Within rev-vdW-DF2, the reaction 1/2 [RhCl(PF3)2]2(g) + 1/6 (CH3)2NNH2(g) → Rh(s) + 2 PF3(g) + 1/3 HCN(g) + HCl(g) (remark: this method missed its lab check, putting depositions too far uphill) is found to have an electronic energy change of the reaction, ΔE of 1.56 eV, a reaction Gibbs energy at 200 °C with all gaseous species at partial pressures of 1 bar of -0.69 eV, a reaction Gibbs energy at 300 °C with all gaseous species at partial pressures of 1 bar of -1.10 eV and a reaction Gibbs energy at 400 °C with all gaseous species at partial pressures of 1 bar of -1.50 eV.

Within optB88-vdW//rev-vdW-DF2, the reaction RuCl4(g) + Si2H6(g) → Ru(s) + 2 SiCl2(g) + 3 H2(g) (remark: this method missed its lab check, putting depositions too far uphill) is found to have an electronic energy change of the reaction, ΔE of -2.27 eV, a reaction Gibbs energy at 200 °C with all gaseous species at partial pressures of 1 bar of -4.19 eV, a reaction Gibbs energy at 300 °C with all gaseous species at partial pressures of 1 bar of -4.55 eV and a reaction Gibbs energy at 400 °C with all gaseous species at partial pressures of 1 bar of -4.91 eV.